Calculated properties

Compound; Symmetry; Case; Method; Remark; Computed widest gap near the Fermi level [eV]; Computed gap between filled and empty levels [eV]; Net spin moment of the cell [μB]; Largest spin moment on one atom [μB]
YSc₅N₆; C2/m, monoclinic; neutral Sc vacancy (site 1 of 3), 24-atom cell; HSEsol; doubtful: the moment doesn't fit the electron count, so bands are partly filled on this k-mesh; 0.872; 0.000; 2.249; 0.277